DFT results

Q: What does HISS give for In vacancy in the vicinity of the a-In<sub>3</sub>GaZn<sub>2</sub>O<sub>8</sub>/a-HfO<sub>2</sub> interface (3.2 Å into the a-In<sub>3</sub>GaZn<sub>2</sub>O<sub>8</sub> from interface 1) (remark: one site in one model; the glass itself may hold the carrier; includes a wider rearrangement of the stack; a broken-symmetry spin state; the same calculation in HSE06 missed its lab check)?
A: The Fermi level above the amorphous In<sub>3</sub>GaZn<sub>2</sub>O<sub>8</sub> VBM at which charge states +2 and +1 have equal formation energy is 0.46 eV.

Task: estimate the HISS result for an O vacancy with added NH near the interface of amorphous Al2O3 on amorphous In3GaZn2O8 (0.4 Å into the amorphous In3GaZn2O8 from interface 1) (remark: one site in one model; a metastable level in HSE06; the glass itself may hold the carrier; the same calculation in HSE06 missed its lab check).
Answer: Fermi level above the amorphous In<sub>3</sub>GaZn<sub>2</sub>O<sub>8</sub> VBM at which charge states +2 and +1 have equal formation energy 2.46 eV